DFT results

a Rh2In9(001) slab in P2_1/c (9.7 Å film) was studied in HSE (remark: doubtful: it includes the strain energy of another functional's geometry), where its surface formation energy equals 0.8 J/m2.
Within PET-OMat-S (machine-learned potential), a cobalt(0001) slab in P6/mmm (6.4 Å film) is found to have a surface formation energy of 2.7 J/m2. When Co (Fm-3m) is measured, the mean surface energy is 1.95 J/m² (solid-vapour, near melting point).
Within PET-OMat-S (machine-learned potential), a NiWP2(10-10) slab in P6_3/mmc (11.5 Å film) is found to have a surface formation energy of 1.5 J/m2.
a Ti2CoGa(110) slab in P4/mmm (9.8 Å film) was studied in GGA-PBEsol, where its surface formation energy equals 1.8 J/m2.
Within r²SCAN, the (10-10) surface of LaNi2Ga in P63/mmc (3.6 Å film) is found to have a surface formation energy of 1.6 J/m2.
Within HSE, a Ti2ZnGe3(110) slab in Amm2 (7.7 Å film) (remark: doubtful: it includes the strain energy of another functional's geometry) is found to have a surface formation energy of 1.3 J/m2.
an AgOF(010) slab in C2/m (7.2 Å film) was studied in GGA-PBEsol (remark: doubtful: the cell's symmetry or starting geometry may have kept it from a lower structure), where its surface formation energy equals 0.2 J/m2.
Within r²SCAN, a W2MoCrN4(11-20) slab in P-6m2 (4.2 Å film) is found to have a surface formation energy of 2.4 J/m2.